r²SCAN gives Mg₁₅In in P6̄m2 a real part of the dielectric constant at a wavelength of 633 nm of -33 and an imaginary permittivity ε″ at 633 nm of 11.
r²SCAN gives ScZr₂TiO in P4/mmm a real part of the dielectric constant at a wavelength of 633 nm of -1.6 and an imaginary permittivity ε″ at 633 nm of 20.
r²SCAN predicts that CaMgAuGa in Cmc2₁ has a real part of the dielectric constant at a wavelength of 633 nm of 1.3 and an imaginary permittivity ε″ at 633 nm of 16.
r²SCAN predicts that MgIr2Zn3Ge2 in P3m1 has a real part of the dielectric constant at a wavelength of 633 nm of 5.7 and an imaginary permittivity ε″ at 633 nm of 12.
r²SCAN gives Sc₃HfIr₄ in I4/mmm a real part of the dielectric constant at a wavelength of 633 nm of -5.1 and an imaginary permittivity ε″ at 633 nm of 13.
r²SCAN predicts that Ni₂ZnB in C2/m has a real part of the dielectric constant at a wavelength of 633 nm of -0.16 and an imaginary permittivity ε″ at 633 nm of 16.
r²SCAN predicts that Rh₆ZnGa₅ in Cmmm has a real part of the dielectric constant at a wavelength of 633 nm of 4.3 and an imaginary permittivity ε″ at 633 nm of 15.
r²SCAN gives ScAsSe in I4/mmm a real part of the dielectric constant at a wavelength of 633 nm of 5.6 and an imaginary permittivity ε″ at 633 nm of 10.